## amorphous InGaZnO4 with a low mass density of 4.75 g cm⁻³, O atom (bonded to 1 In and 2 Ga at 1.83 to 2.18 Å), no defects, quench #8
HSE06 on r2SCAN geometries results
remark: such values missed their lab check; a learned potential made the glass
¹⁷O quadrupolar coupling constant C_Q: 5.96 MHz

## amorphous In2O3, O atom (bonded to 4 In; to 3 In without the defect; 2.96 Å from the defect) at an O vacancy holding one H (charge -1; as H on metal; the missing O was bonded to 3 In; nearest metals In at 2.1 Å, In at 2.4 Å, In at 2.5 Å, In at 3.2 Å and In at 3.6 Å)
DFT (r2SCAN) results
remark: such values missed their lab check; a learned potential made the glass; it may ionize in a larger cell; metals trap two of the electrons, and in HSE06 such forms are almost never as stable as charge +1; includes a lasting rearrangement of the glass
¹⁷O quadrupolar coupling constant C_Q: -4.26 MHz
EFG tensor asymmetry: 0.51

## amorphous InGaZnO_x (In/Ga/Zn molar ratio 2/1/2), O atom (bonded to 2 In and 1 Zn at 2.00 to 2.09 Å), no defects, quench #3
LAK on r2SCAN geometries results
remark: such values missed their lab check; a learned potential made the glass
¹⁷O quadrupolar coupling constant C_Q: 4.30 MHz

## amorphous InGaZnO_x (In/Ga/Zn molar ratio 2/1/1), O atom (bonded to 3 In and 1 Ga at 1.95 to 2.45 Å), no defects, quench #7
LAK on r2SCAN geometries results
remark: such values missed their lab check; a learned potential made the glass
¹⁷O quadrupolar coupling constant C_Q: 2.47 MHz